When In₂AlAs₂Sb (P3m1, No. 156) is calculated with r²SCAN, the energy of formation is -0.33 eV/atom.